First-principles data

DFT-r2SCAN run on InGaZnO4 (amorphous, low density, 4.75 g/cm³), In atom (bonded to 5 O; 3.91 Å from the defect) at an O vacancy (charge +2; the missing O was bonded to 3 In; nearest metals In at 2.3 Å, In at 2.5 Å, In at 2.7 Å, Ga at 3.2 Å and Ga at 3.6 Å) (remark: such values missed their lab check, which had only other elements; a learned potential made the glass; the sign means little, as η is near 1) finished: QCC C_Q for In-115 = 183 MHz, quadrupole asymmetry parameter η = 0.98
PBE0-D3(BJ)//ωB97X-D3(BJ) run on the gas-phase dissociative ionization e⁻ + Rh(allyl)2 → Rh(allyl) + allyl⁺ + 2 e⁻ (remark: not checked against measurements) finished: thermodynamic threshold (T = 0 K) = 10.73 eV
HSE06 ΔSCF on r2SCAN+rVV10 geometries run on α-Al2O3 (0001) (hydroxylated, bridging OH: 15.3 nm⁻²), Al atom (bonded to 3 C, and to O of the surface) of intact adsorbed AlEt3, θ = 0.73 nm⁻² (remark: its lab check passed, but had no case like this) finished: EB(Al 2p3/2) − EB(substrate Al 2p3/2) = -0.85 eV
LAK on r2SCAN geometries run on amorphous In-Zn oxide (In:Zn = 1:1), Zn atom (bonded to 4 O; 3.17 Å from the defect) (the lower in coupling of 2 such) at an O vacancy holding two H (charge +2; as one H on metal and a hydroxyl; the missing O was bonded to 3 In and 1 Zn; nearest metals Zn at 1.9 Å, In at 2.2 Å, In at 2.2 Å, In at 2.7 Å and Zn at 3.3 Å) (remark: such values missed their lab check; a learned potential made the glass; the structure isn't a minimum in HSE06) finished: C_Q(⁶⁷Zn) = -18.6 MHz
harmonic transition-state theory on r2SCAN+rVV10//rev-vdW-DF2 run on reaction Co(CO)* → Co* + CO* on Co/Si-terminated CoSi(100) precovered with 9.4 SiCl per nm², 1.17 nm² surface supercell (remark: the same calculation in rev-vdW-DF2 missed its lab check on clean surfaces' barriers; the layer rearranges into a higher form than its reference, and a lower one may exist; the barrier may be too high, as the path starts above the reactants' lowest state; the energy of spin polarization is rev-vdW-DF2's; the slab's lower magnetic state isn't used) finished: log10 of the rate constant of the forward reaction in s⁻¹ at 200 °C = -0.9, log10 of the rate constant of the forward reaction in s⁻¹ at 300 °C = 1.9, log10 of the rate constant of the forward reaction in s⁻¹ at 400 °C = 3.9, log10 of the reverse rate constant in s⁻¹ at 300 °C, per site at unit coverages = 2.6
DFT-r2SCAN run on O vacancy near the amorphous SiO2/amorphous InGaZnO4 interface, d = 4.2 Å from interface 1 into a-InGaZnO4, first shell 1 Ga / 2 In (remark: one site in one model; a metastable level in HSE06; the glass itself may hold the carrier; not converged with the cell's size; the same calculation in HSE06 missed its lab check) finished: +1/0 CTL referenced to the VBM of amorphous InGaZnO4 = 1.42 eV
ωB97X-D3(BJ) run on gas-phase addition Mo((CH3)3CN)2(N(CH3)2)2 + H2O → Mo((CH3)3CNH)((CH3)3CN)(N(CH3)2)2(OH) finished: Hirshfeld partial charge on the Mo atom of the first reactant = 0.76 e, r(H-O) for the reacting bond of reactant 2 = 0.96 angstrom, MBO of the reacting H–O bond in reactant 2 = 1.00
r2SCAN+rVV10 run on amorphous SiO2 with 4.1 OH/nm², band of the N-C stretch of CH3 bonded to N (mixed with the C-C stretch of CH3 bonded to C; the lower in wavenumber of 2 such; 2 modes per cell) at the reacting site before the step O-H* + O-Hf(NEtMe)3* → (O)2Hf(NEtMe)2* + HNEtMe (earlier: Hf(NEtMe)4 binds at O-H and loses NEtMe as HNEtMe), 1.5 nm² supercell (remark: such values missed their lab check in r2SCAN+rVV10; one small patch, and a learned potential made the glass) finished: intensity-weighted average harmonic wavenumber = 1009 cm⁻¹
transition-state theory on r2SCAN+rVV10 run on W(110) (clean surface), (cyclopentadienyl)tris(dimethylamido)zirconium adsorbed, 1.13 nm² surface unit cell (remark: crowded by its periodic images; the adsorbed molecule has a nearly broken bond) finished: Arrhenius activation energy of molecular desorption at 250 °C = 4.39 eV, base-10 logarithm of the Arrhenius A factor for non-dissociative desorption in s⁻¹ at 250 °C = 21.9, log10(k_des/s⁻¹) for molecular desorption at 150 °C = -30.4, log10(k_des/s⁻¹) for molecular desorption at 250 °C = -20.4, log10(k_des/s⁻¹) for molecular desorption at 350 °C = -13.6, log10(k_des/s⁻¹) for molecular desorption at 450 °C = -8.8
PBE0-D3(BJ)//ωB97X-D3(BJ) run on gas-phase reaction RuO4 + Si(OH)(CH3)(OSiH3)2 → RuO3(OSi(CH3)(OSiH3)2)(OH), second reactant: a molecular model of a silanol beside a methyl; surface modeled: a low-k organosilicate (remark: not checked against measurements) finished: Δ‡H at 298 K (singlet PES, referenced to separated reactants) = 108.9 kJ mol⁻¹
optB88-vdW//r2SCAN+rVV10 run on a-MoO3 with 4.1 OH/nm² (Mo native oxide model), reaction O-H* + MoOCl4 → O-MoCl4(OH)*, 1.46 nm² surface unit cell (remark: r2SCAN+rVV10 missed its lab check on barriers; from a constrained structure, not a true saddle; one patch of a glass that a learned potential made) finished: energy barrier with respect to the adsorbed state = 1.18 eV, TS energy relative to separated reactants = 0.20 eV
RPBE run on fcc Ir(111) / 1 atomic plane of bcc W(110) / fcc Ir(111) junction, bottom/middle/top, surface cell ratio 15:14:15, ε_max = 1.8%, in-plane rotation of close-packed rows between adjacent crystals 11° (lower interface), 11° (upper interface), twin-related leads (remark: the same calculation in r2SCAN missed its lab check; an idealized interface; a layer is distorted or partly rebuilt) finished: Dupré work of adhesion of the W/upper Ir interface = 5.93 J m⁻²